1. wurtz-stannite Ag2CdSiS4: DFT-HSE06 (remark: without LO-TO splitting) highest Γ-point phonon frequency 528 1/cm
2. ZrAu2 (space group #139): BLYP DOS within ~0.2 eV of E_F 0.667 states/eV per atom, mean Fermi velocity ⟨v_F⟩ 2.605 10⁵ m/s
3. Hf3PbO8 (space group #71), -3% biaxial strain in the (001) plane, other dimensions held: DFT-r2SCAN mean nearest-neighbour distance 2.049 Å, minimum first-shell distance around Hf 2.033 Å, longest Hf bond length in the first coordination shell 2.067 Å
4. Li2GeSe3 (space group #44), +2% biaxial strain in the (001) plane, other dimensions held: DFT-r2SCAN strain energy E_s 4.259 meV per atom, average in-plane normal stress (+ tensile, − compressive) 1.386 GPa
5. AgNi2VS4 (space group #111), +2.4% uniaxial strain along [110], other dimensions held: MACE-MPA-0 (machine-learned potential) strain energy E_s 2.204 meV per atom, σ (uniaxial, tension positive) 1.437 GPa
6. SnGe (space group #44): DFT-PBEsol (remark: without LO-TO splitting) highest Γ-point phonon frequency 259 1/cm
7. Sc3CoNi2 (space group P4/mmm): TASK calculated band gap 0.00 eV
8. SrCaAu2Ga2 (space group P-3m1): DFT-HSE06 mean atomic volume 23.4 Å3/atom